## HfZr (P-6m2), (11-20) face, t_film = 6.3 Å
DFT-PBEsol results
remark: doubtful
density of states N(E) averaged over approximately EF ± 0.2 eV: 1.103 states/eV per atom

## HfTa2NbC4 (C2/m)
DFT-PBEsol results
density of states N(E) averaged over approximately EF ± 0.2 eV: 0.298 states/eV per atom
modulus of rigidity (Hill average): 220.2 GPa
aggregate Young's modulus Y (VRH): 535.4 GPa
Hill-averaged Poisson ratio: 0.216
speed of sound (longitudinal, polycrystalline): 6.949 km/s
polycrystalline transverse sound velocity: 4.183 km/s

## HfTaN2 (P-6m2)
DFT-PBE results
density of states N(E) averaged over approximately EF ± 0.2 eV: 0.316 states/eV per atom
⟨vF⟩: 5.035 10⁵ m/s

## MoNiSi (F-43m), (110) face, t_film = 9.9 Å
DFT-PBE results
density of states N(E) averaged over approximately EF ± 0.2 eV: 1.077 states/eV per atom
DOS spin polarization near EF: 44.88 %
largest on-site spin moment: 0.727 μ_B

## Hf3Ge2 (P4/mbm), (100) face, t_film = 7.1 Å
DFT (LDA) results
density of states N(E) averaged over approximately EF ± 0.2 eV: 1.056 states/eV per atom

## Hf4CN (Cmmm), (010) surface, 11.3 Å film
DFT-PBE results
density of states N(E) averaged over approximately EF ± 0.2 eV: 0.706 states/eV per atom

## FeCoB2 (Amm2), (010) face, t_film = 7.2 Å
DFT-PBE results
density of states N(E) averaged over approximately EF ± 0.2 eV: 0.890 states/eV per atom
DOS spin polarization near EF: -49.25 %
largest on-site spin moment: 2.102 μ_B

## WMo2 (Fmmm), (001) face, t_film = 13.3 Å
DFT (LDA) results
density of states N(E) averaged over approximately EF ± 0.2 eV: 0.782 states/eV per atom

## LiNiO2 (I41/amd), (001) face, t_film = 8.3 Å
DFT-PBE results
density of states N(E) averaged over approximately EF ± 0.2 eV: 0.481 states/eV per atom

## C11b Zr2Pd
DFT-r2SCAN results
density of states N(E) averaged over approximately EF ± 0.2 eV: 0.603 states/eV per atom
⟨vF⟩: 4.724 10⁵ m/s

## Ru2N (R-3m)
DFT-PBE results
density of states N(E) averaged over approximately EF ± 0.2 eV: 1.089 states/eV per atom
⟨vF⟩: 4.262 10⁵ m/s

## RhIrO4 (Cmmm), (100) surface, 12.8 Å film
DFT-r2SCAN results
density of states N(E) averaged over approximately EF ± 0.2 eV: 0.648 states/eV per atom